First-principles data

* Nb<sub>3</sub>HfC<sub>2</sub>P<sub>2</sub> (P3m1): MACE-MPA-0 (machine-learned potential) volume 14.0 Å³/atom
* AlCu<sub>3</sub>Ni (I4mm): SG4 theoretical band gap 0.00 eV
* C<sub>10</sub>H<sub>12</sub>O<sub>8</sub> (P-1), under 6 GPa pressure: HSE06+D3(BJ) mean electron effective mass 3.52 m_e
* GaMg<sub>2</sub>N (R-3m): HSE06 lowest optical phonon at the zone centre (negative if imaginary) 46.52 cm⁻¹
* PdCo<sub>7</sub> (P-6m2): r2SCAN (remark: doubtful: it includes the strain energy of another functional's geometry) formation energy 0.03 eV/atom
* tetragonal IrTi, applied [001]–[100] shear of +5.4%: LDA density of states within about 0.2 eV of the Fermi level 0.956 states/eV per atom, mean Fermi velocity 4.491 10⁵ m/s, energy relative to the unstrained cell 10.13 meV/atom, shear stress 4.470 GPa
* VIn<sub>3</sub>O<sub>7</sub> (R3m), -2% isotropic strain within the (0001) plane: r2SCAN energy relative to the unstrained cell 3.034 meV/atom, mean in-plane stress, positive in tension -1.399 GPa
* In<sub>3</sub>CuSr (I4mm): HSEsol density of states within about 0.2 eV of the Fermi level 0.340 states/eV per atom